a (110) superlattice of perovskite SrTiO3 and BaTiO3 (1 and 3 cation planes in turn, stress-free, space group Pm, pseudocubic axes a ≤ b, single domain at 0 K and fixed strain) was studied in DFT-LDA (remark: the same calculation in r2SCAN+rVV10 missed its lab check; seems to include a switch that may be irreversible; the cell is polar, so this may be a frozen ferroelectric's response; omits the quantum motion that keeps real SrTiO3 non-polar), where its permittivity between fields of ±1 MV/cm (normal to the layers) equals 331, its polarization induced by 1 MV/cm (normal to the layers) equals 29.22 μC/cm² and its energy density stored at 1 MV/cm (normal to the layers) equals 3.74 J/cm³.
Within DFT (PBEsol), rutile TiO2 with 1 substitutional Mg_Ti and 1 interstitial Mg in 8 formula units (most stable configuration found, fully relaxed cell, P1 symmetry, parent rutile axes a ≤ b, monodomain response at 0 K and fixed strain) (remark: the same calculation in r2SCAN+rVV10 missed its lab check; undoped rutile TiO2 comes out much too soft) is found to have a permittivity between fields of ±1 MV/cm (along c) of 54.0, a polarization induced by 1 MV/cm (along c, in the stiffer sense) of 4.56 μC/cm², an energy density stored at 1 MV/cm (along c, in the stiffer sense) of 2.23 J/cm³, a polarization induced by 1 MV/cm (along c, in the softer sense) of 4.82 μC/cm² and an energy density stored at 1 MV/cm (along c, in the softer sense) of 2.41 J/cm³.
the rutile modification of TiO2 ((110) film strained 50% of the way to the lattice of RuO2, space group Cmm2, the ideal rutile cell's axes a ≤ b, single domain at 0 K and fixed strain) was studied in DFT (PBEsol) (remark: the same calculation in r2SCAN+rVV10 missed its lab check; functionals disagree on how polar it is; the cell is polar, so this may be a frozen ferroelectric's response; undoped rutile TiO2 comes out much too soft), where its permittivity between fields of ±1 MV/cm (normal to the film) equals 338, its polarization induced by 1 MV/cm (normal to the film) equals 29.85 μC/cm² and its energy density stored at 1 MV/cm (normal to the film) equals 16.66 J/cm³.
perovskite-type BaTiO3 with 1 Ti and 1 vacancy, both on the Ba sublattice, per 8 formula units (most favorable arrangement found, cell and ions relaxed, space group Pm, pseudo-cubic axes with a ≤ b ≤ c, monodomain fixed-strain response at 0 K) was studied in r²SCAN+rVV10 with PBEsol's Born charges and ε∞ (remark: this method missed its lab check; the cell is polar, so this may be a frozen ferroelectric's response), where its permittivity between fields of ±1 MV/cm (along a) equals 59.7, its polarization induced by 1 MV/cm (along a) equals 5.20 μC/cm² and its energy density stored at 1 MV/cm (along a) equals 2.04 J/cm³.
perovskite SrTiO3 ((001) film clamped to the lattice of LaNiO3, space group I4cm, pseudocubic axes a ≤ b, single domain at 0 K and fixed strain) was studied in DFT (PBEsol) (remark: the same calculation in r2SCAN+rVV10 missed its lab check; the cell is polar, so this may be a frozen ferroelectric's response; omits the quantum motion that keeps real SrTiO3 non-polar), where its permittivity between fields of ±1 MV/cm (normal to the film) equals 45.1, its polarization induced by 1 MV/cm (normal to the film, in the stiffer sense) equals 3.48 μC/cm² and its energy density stored at 1 MV/cm (normal to the film, in the stiffer sense) equals 1.68 J/cm³.
perovskite LaYbO3 (stress-free, space group Pnma, pseudocubic axes a ≤ b ≤ c, single domain at 0 K and fixed strain) was studied in r²SCAN+rVV10 with PBEsol's Born charges and ε∞ (remark: not checked against measurements), where its permittivity between fields of ±1 MV/cm (along c) equals 34.5, its polarization induced by 1 MV/cm (along c) equals 2.96 μC/cm² and its energy density stored at 1 MV/cm (along c) equals 1.47 J/cm³.
Within DFT-LDA, rock-salt-structured MgO with Mg-site Be substitution (1 in 16 f.u.) ((111) film at +1% biaxial strain, space group Cm, pseudocubic axes a ≤ b ≤ c, single domain at 0 K and fixed strain) (remark: not checked against measurements; r2SCAN+rVV10 misses the rise in permittivity seen in real (Be,Mg)O films) is found to have a permittivity between fields of ±1 MV/cm (normal to the film) of 10.0, a polarization induced by 1 MV/cm (normal to the film) of 0.80 μC/cm² and an energy density stored at 1 MV/cm (normal to the film) of 0.40 J/cm³.
TiO2 in the rutile structure with Al on 2 of the Ti sites and 1 O site left vacant in 16 formula units (most stable candidate in the search, +2% biaxially strained (001) layer with Cm symmetry, rutile prototype axes with b ≥ a, monodomain at 0 K with no strain relaxation) was studied in r²SCAN+rVV10 with PBEsol's Born charges and ε∞ (remark: this method missed its lab check; the rutile cell can't hold a distortion that may lower it; seems to include a switch that may be irreversible; the cell is polar, so this may be a frozen ferroelectric's response; undoped rutile TiO2 comes out much too soft), where its permittivity between fields of ±1 MV/cm (normal to the film) equals 257, its polarization induced by 1 MV/cm (normal to the film, in the stiffer sense) equals 16.24 μC/cm² and its energy density stored at 1 MV/cm (normal to the film, in the stiffer sense) equals 5.59 J/cm³.
Within DFT-LDA, rutile-structured TiO2 with Ti-site Zr substitution (1 in 8 f.u.) (single-domain (110) film, 0% epitaxial strain, C2/m phase, parent rutile axes a ≤ b, T = 0 K, fixed strain) (remark: the same calculation in r2SCAN+rVV10 missed its lab check; for one orientation of the dopants; undoped rutile TiO2 comes out much too soft) is found to have a permittivity between fields of ±1 MV/cm (normal to the film) of 125, a polarization induced by 1 MV/cm (normal to the film) of 10.96 μC/cm² and an energy density stored at 1 MV/cm (normal to the film) of 5.21 J/cm³.
Within r²SCAN+rVV10 with PBEsol's Born charges and ε∞, Y/Nb-substituted BaTiO3 in the perovskite structure (1 Ti-site Y and 1 Ti-site Nb per 8 f.u.) (T = 0 K, single domain, strain fixed at the zero-stress geometry, most favorable configuration found, SG Cm, pseudocubic a ≤ b ≤ c) (remark: this method missed its lab check; seems to include a switch that may be irreversible; the cell is polar, so this may be a frozen ferroelectric's response) is found to have a permittivity between fields of ±1 MV/cm (along b) of 97.8, a polarization induced by 1 MV/cm (along b, in the stiffer sense) of 3.25 μC/cm², an energy density stored at 1 MV/cm (along b, in the stiffer sense) of 1.56 J/cm³, a polarization induced by 1 MV/cm (along b, in the softer sense) of 13.88 μC/cm² and an energy density stored at 1 MV/cm (along b, in the softer sense) of 6.15 J/cm³.
Within DFT (PBEsol), the perovskite compound LaAlO3 (monodomain I4/mcm phase under -3% (001) epitaxial strain, pseudocubic axes chosen so that a ≤ b, 0 K, lattice vectors fixed) (remark: not checked against measurements) is found to have a permittivity between fields of ±1 MV/cm (normal to the film) of 30.2, a polarization induced by 1 MV/cm (normal to the film) of 2.58 μC/cm² and an energy density stored at 1 MV/cm (normal to the film) of 1.29 J/cm³.
Within DFT-LDA, TiO2 in the rutile structure with F on 4 of the O sites and 1 Ti site left vacant in 8 formula units (lowest arrangement found, stress-free, space group C2/m, the ideal rutile cell's axes a ≤ b, single domain at 0 K and fixed strain) (remark: the same calculation in r2SCAN+rVV10 missed its lab check; undoped rutile TiO2 comes out much too soft) is found to have a permittivity between fields of ±1 MV/cm (along b) of 70.7, a polarization induced by 1 MV/cm (along b) of 6.17 μC/cm² and an energy density stored at 1 MV/cm (along b) of 3.05 J/cm³.
Within DFT-LDA, scandium- and vanadium-doped TiO2 anatase (1 Sc and 1 V in place of titanium in 8 formula units) (lowest-energy configuration found, relaxed to zero stress, space group P-42m, parent anatase axes with a ≤ b, single domain at 0 K and constant strain) (remark: the same calculation in r2SCAN+rVV10 missed its lab check) is found to have a permittivity between fields of ±1 MV/cm (along b) of 50.7, a polarization induced by 1 MV/cm (along b) of 4.40 μC/cm² and an energy density stored at 1 MV/cm (along b) of 2.19 J/cm³.
Within r²SCAN+rVV10 with PBEsol's Born charges and ε∞, perovskite CaTiO3 with 1 Ga for Ti and 1 interstitial H in 8 formula units (lowest arrangement found, stress-free, space group P1, pseudocubic axes a ≤ b ≤ c, single domain at 0 K and fixed strain) (remark: this method missed its lab check; the cell is polar, so this may be a frozen ferroelectric's response; r2SCAN+rVV10 overestimates undoped CaTiO3's permittivity) is found to have a permittivity between fields of ±1 MV/cm (along c) of 151, a polarization induced by 1 MV/cm (along c, in the stiffer sense) of 9.80 μC/cm², an energy density stored at 1 MV/cm (along c, in the stiffer sense) of 4.01 J/cm³, a polarization induced by 1 MV/cm (along c, in the softer sense) of 16.80 μC/cm² and an energy density stored at 1 MV/cm (along c, in the softer sense) of 6.68 J/cm³.
perovskite (CaTiO3)_8 containing 7 substitutional Sn at Ti positions (single quasirandom supercell, lattice fixed at its zero-stress parameters, P-1 phase, a ≤ b ≤ c in pseudocubic notation, single-domain state at 0 K) was studied in r²SCAN+rVV10 with PBEsol's Born charges and ε∞ (remark: not checked against measurements; r2SCAN+rVV10 overestimates undoped CaTiO3's permittivity), where its permittivity between fields of ±1 MV/cm (along a) equals 24.0, its polarization induced by 1 MV/cm (along a) equals 2.04 μC/cm² and its energy density stored at 1 MV/cm (along a) equals 1.02 J/cm³.
anatase-type TiO2 with Ti-site co-doping by 2 In and 2 Sb per 8 formula units (stress-free P2221 cell, most stable atomic arrangement found, axes from the ideal anatase lattice (a ≤ b), evaluated for a single domain at 0 K with strain clamped) was studied in DFT (PBEsol) (remark: the same calculation in r2SCAN+rVV10 missed its lab check), where its permittivity between fields of ±1 MV/cm (along b) equals 21.6, its polarization induced by 1 MV/cm (along b) equals 1.82 μC/cm² and its energy density stored at 1 MV/cm (along b) equals 0.91 J/cm³.
a rutile TiO2 supercell (8 formula units) containing 2 interstitial H plus 2 Sc substituting for Ti (most stable configuration found, fully relaxed cell, P1 symmetry, parent rutile axes a ≤ b, monodomain response at 0 K and fixed strain) was studied in DFT (PBEsol) (remark: the same calculation in r2SCAN+rVV10 missed its lab check; undoped rutile TiO2 comes out much too soft), where its permittivity between fields of ±1 MV/cm (along c) equals 47.1, its polarization induced by 1 MV/cm (along c, in the stiffer sense) equals 4.05 μC/cm², its energy density stored at 1 MV/cm (along c, in the stiffer sense) equals 2.01 J/cm³, its polarization induced by 1 MV/cm (along c, in the softer sense) equals 4.12 μC/cm² and its energy density stored at 1 MV/cm (along c, in the softer sense) equals 2.06 J/cm³.
CaTiO3 in the perovskite structure with 4 La and 4 Ga substituting for Ca and Ti, respectively, per 8 f.u. (single stress-free SQS, space group P1, pseudocubic axes a ≤ b ≤ c, single-domain response at 0 K and constant strain) was studied in r²SCAN+rVV10 with PBEsol's Born charges and ε∞ (remark: this method missed its lab check; the perovskite cell's tilts and polarity may come from its cation order; the cell is polar, so this may be a frozen ferroelectric's response; r2SCAN+rVV10 overestimates undoped CaTiO3's permittivity), where its permittivity between fields of ±1 MV/cm (along b) equals 66.6, its polarization induced by 1 MV/cm (along b, in the stiffer sense) equals 5.50 μC/cm², its energy density stored at 1 MV/cm (along b, in the stiffer sense) equals 2.43 J/cm³, its polarization induced by 1 MV/cm (along b, in the softer sense) equals 6.12 μC/cm² and its energy density stored at 1 MV/cm (along b, in the softer sense) equals 2.69 J/cm³.
a perovskite superlattice with SrTiO3 and LaAlO3 layered parallel to the (001) plane (3 and 1 cation planes in turn, stress-free, space group P4bm, pseudocubic axes a ≤ b, single domain at 0 K and fixed strain) was studied in r²SCAN+rVV10 with PBEsol's Born charges and ε∞ (remark: this method missed its lab check; omits the quantum motion that keeps real SrTiO3 non-polar), where its permittivity between fields of ±1 MV/cm (normal to the layers) equals 39.1, its polarization induced by 1 MV/cm (normal to the layers, in the stiffer sense) equals 3.25 μC/cm², its energy density stored at 1 MV/cm (normal to the layers, in the stiffer sense) equals 1.60 J/cm³, its polarization induced by 1 MV/cm (normal to the layers, in the softer sense) equals 3.49 μC/cm² and its energy density stored at 1 MV/cm (normal to the layers, in the softer sense) equals 1.76 J/cm³.
Within r²SCAN+rVV10 with PBEsol's Born charges and ε∞, perovskite CaTiO3 with 1 substitutional Mg_Ti and 1 V_O in 8 formula units (most favorable arrangement found, cell and ions relaxed, space group P1, pseudo-cubic axes with a ≤ b ≤ c, monodomain fixed-strain response at 0 K) (remark: this method missed its lab check; seems to include a switch that may be irreversible; the cell is polar, so this may be a frozen ferroelectric's response; r2SCAN+rVV10 overestimates undoped CaTiO3's permittivity) is found to have a permittivity between fields of ±1 MV/cm (along c) of 115, a polarization induced by 1 MV/cm (along c, in the stiffer sense) of 7.03 μC/cm², an energy density stored at 1 MV/cm (along c, in the stiffer sense) of 3.19 J/cm³, a polarization induced by 1 MV/cm (along c, in the softer sense) of 13.22 μC/cm² and an energy density stored at 1 MV/cm (along c, in the softer sense) of 5.68 J/cm³.
Within r²SCAN+rVV10 with PBEsol's Born charges and ε∞, a (001) superlattice of rutile TiO2 and HfO2 (1 and 3 cation planes in turn, stress-free, space group Cmmm, the ideal rutile cell's axes a ≤ b, single domain at 0 K and fixed strain) (remark: this method missed its lab check; undoped rutile TiO2 comes out much too soft) is found to have a permittivity between fields of ±1 MV/cm (normal to the layers) of 53.0, a polarization induced by 1 MV/cm (normal to the layers) of 4.60 μC/cm² and an energy density stored at 1 MV/cm (normal to the layers) of 2.29 J/cm³.
(Ga + W)-doped rutile TiO2 (8-f.u. cell, Ti sites substituted with 2 Ga and 1 W) (lowest arrangement found, stress-free, space group C2/m, the ideal rutile cell's axes a ≤ b, single domain at 0 K and fixed strain) was studied in DFT-LDA (remark: the same calculation in r2SCAN+rVV10 missed its lab check; functionals disagree on whether it's polar; its symmetry isn't settled; undoped rutile TiO2 comes out much too soft), where its permittivity between fields of ±1 MV/cm (along b) equals 170, its polarization induced by 1 MV/cm (along b) equals 14.94 μC/cm² and its energy density stored at 1 MV/cm (along b) equals 5.20 J/cm³.
Within DFT-LDA, perovskite (BaTiO3)_8 containing 5 substitutional Hf at Ti positions (one quasi-random cell, stress-free, space group Pm, pseudocubic axes a ≤ b ≤ c, single domain at 0 K and fixed strain) (remark: not checked against measurements; the cell is polar, so this may be a frozen ferroelectric's response) is found to have a permittivity between fields of ±1 MV/cm (along a) of 65.7, a polarization induced by 1 MV/cm (along a) of 5.73 μC/cm² and an energy density stored at 1 MV/cm (along a) of 2.84 J/cm³.
Ruddlesden-Popper Ca3Ti2O7 ((001) film at +2% biaxial strain, space group Cmc21, the ideal Ruddlesden-Popper cell's axes a ≤ b, single domain at 0 K and fixed strain) was studied in DFT (PBEsol) (remark: the same calculation in r2SCAN+rVV10 missed its lab check; the cell is polar, so this may be a frozen ferroelectric's response), where its permittivity between fields of ±1 MV/cm (normal to the film) equals 23.2, its polarization induced by 1 MV/cm (normal to the film) equals 1.97 μC/cm² and its energy density stored at 1 MV/cm (normal to the film) equals 0.99 J/cm³.